{"formula": "cesium lithium copper fluoride (Cs2LiCuF6)", "sg": "P-3m1", "xc": "DFT (r2SCAN)", "average QTAIM atomic volume of Cs [Å^3]": 33.8, "average QTAIM atomic volume of Li [Å^3]": 2.8, "average QTAIM atomic volume of Cu [Å^3]": 7.0, "average QTAIM atomic volume of F [Å^3]": 15.0}
{"formula": "La4Zn3Sn", "sg": "R-3m", "xc": "DFT (r2SCAN)", "average QTAIM atomic volume of La [Å^3]": 25.7, "average QTAIM atomic volume of Zn [Å^3]": 27.2, "average QTAIM atomic volume of Sn [Å^3]": 38.2}